DFT results

B2 RhAl (space group No. 221), external pressure of 15 GPa; DFT-r2SCAN; calculated band gap Eg: 0.00 eV
rhombohedral Bi1 Sb1 Se3 (space group No. 160), under biaxial strain of +1% in the (0001) plane, other dimensions fixed; rVV10; E_strained − E_unstrained: 1.853 meV atom⁻¹; direction-averaged in-plane stress σip (positive for tension): 1.034 GPa
CsCl-type TiZn, -0.8% isotropic strain within the (001) plane; WC; calculated band gap Eg: 0.00 eV
Ta3VO10 (space group Pm); MACE-MPA-0+D3(BJ) (machine-learned potential); lowest zone-center optical phonon frequency (negative if imaginary): -101.4 cm-1
rock salt GeC (space group No. 225), -3% isotropic strain within the (001) plane; DFT-r2SCAN; lowest zone-center optical phonon frequency (negative if imaginary): -297.6 cm-1
orthorhombic Ga1 In3 P1 Sb3 (space group No. 38); DFT-PBEsol; average volume per atom: 30.6 Å3/atom
rhombohedral CoAl intermetallic (space group No. 166), R3̄m configuration; DFT-PBE; average volume per atom: 12.4 Å3/atom
hexagonal Se1 Te1 Zr1 (space group No. 187), uniaxially strained by -1% along [112̄0]; PBE+D3(BJ); unit-cell parameter a: 3.753 Å; c-axis lattice parameter: 13.19 Å; crystal density: 6.194 g/cc; avg. NN distance rNN: 2.794 Å; shortest Se–neighbor distance in the first coordination shell: 2.722 Å; longest Se bond length in the first coordination shell: 2.730 Å